First-principles data

| compound | symmetry | theory | remark | copper interstitial migration energy along the most favorable pathway (HSE06) [eV] |
|---|---|---|---|---|
| BaCoO2 | P3_121, trigonal | HSE06 (on a learned potential's structures, which DFT didn't relax again where its forces were small, with any size correction from that potential's own relaxations, and in HSE06's lattice) | - | 0.43 |
| Ca2Sb2O7 | Imma, orthorhombic | HSE06 (on a learned potential's structures, which DFT didn't relax again where its forces were small, with any size correction from that potential's own relaxations, and in HSE06's lattice) | - | 0.865 |
| Zn2Mn2Nb2O9 | P-3c1, trigonal | HSE06 (on a learned potential's structures, which DFT didn't relax again where its forces were small, with any size correction from that potential's own relaxations, and in HSE06's lattice) | - | 0.345 |
| Ba2YCoO5 | P2_1/c, monoclinic | HSE06 (on a learned potential's structures, which DFT didn't relax again where its forces were small, with any size correction from that potential's own relaxations, and in HSE06's lattice) | here with no correction for the supercell's size | 1.163 |